Computed values

## MgAu2F8 [C2/m]
r2SCAN+rVV10 results
formation energy: -1.91 eV/atom

## Ca2IrAgN [P4/mmm]
DFT-r2SCAN results
formation energy: -0.64 eV/atom

## BiInS2 [P3m1]
r2SCAN+rVV10 results
formation energy: -0.52 eV/atom

## Fe2NiCuN [P4/mmm]
DFT-r2SCAN results
formation energy: -0.03 eV/atom

## Mo6AlSn [Pm-3]
DFT-r2SCAN results
formation energy: -0.10 eV/atom

## Ba2FeIrO6 [P-3m1]
r2SCAN+U results
formation energy: -2.14 eV/atom

## Rh2CrGa [P4/mmm]
DFT-r2SCAN results
formation energy: -0.48 eV/atom

## Zr2CuZn [P4/mmm]
DFT-r2SCAN results
formation energy: -0.19 eV/atom

## MnPd8Zn2 [C2/m]
DFT-r2SCAN results
formation energy: -0.38 eV/atom

## CsKCuBr4 [P2_1/m]
r2SCAN+rVV10 results
formation energy: -1.33 eV/atom

## LaAuS2 [C2/m]
r2SCAN+rVV10 results
formation energy: -1.50 eV/atom

## RbAg2Cl3 [Immm]
r2SCAN+rVV10 results
formation energy: -1.20 eV/atom

## CsWF6 [C2/c]
r2SCAN+U results
formation energy: -2.96 eV/atom
measured: CsWF6 (phase not stated): formation enthalpy = -2253 kJ/mol (single crystal)

## K2CdZn2S4 [C2/m]
DFT-r2SCAN results
formation energy: -1.10 eV/atom

## Ca2Ag4InGa3 [P-4m2]
DFT-r2SCAN results
formation energy: -0.28 eV/atom

## UPu4S10 [I4/m]
DFT-r2SCAN results
formation energy: -1.82 eV/atom

## B2 VFe
DFT-r2SCAN results
formation energy: -0.06 eV/atom

## Au2AgIn [I4/mmm]
DFT-r2SCAN results
formation energy: -0.15 eV/atom

## BaPdO3 [C2/m]
DFT-r2SCAN results
formation energy: -1.65 eV/atom

## Cr4As3 [Cm]
DFT-r2SCAN results
formation energy: -0.31 eV/atom

## RaSbO2I [Cmcm]
r2SCAN+rVV10 results
formation energy: -2.05 eV/atom

## Y2Ga3Sn [Pmm2]
DFT-r2SCAN results
formation energy: -0.67 eV/atom

## V3Sb(PO4)6 [P1]
DFT-r2SCAN results
formation energy: -2.32 eV/atom

## Ca2Ni3IrGa4 [P-4m2]
DFT-r2SCAN results
formation energy: -0.51 eV/atom

## C2H3F2NO [P2_1/c]
r2SCAN+rVV10 results
formation energy: -0.90 eV/atom

## Ni8RuRh2 [C2/m]
DFT-r2SCAN results
formation energy: 0.04 eV/atom

## Au3Ge2Sb2 [C2/m]
DFT-r2SCAN results
formation energy: 0.05 eV/atom

## Fe3NiAs8 [P2/m]
DFT-r2SCAN results
formation energy: -0.17 eV/atom

## Ca6AsP2I3 [C2/m]
r2SCAN+rVV10 results
formation energy: -1.65 eV/atom

## La3MnC3 [Cmcm]
DFT-r2SCAN results
formation energy: -0.20 eV/atom

## Fe5Ni6Ge [Immm]
DFT-r2SCAN results
formation energy: -0.12 eV/atom

## Pd6Pt2Ge [P-1]
DFT-r2SCAN results
formation energy: -0.15 eV/atom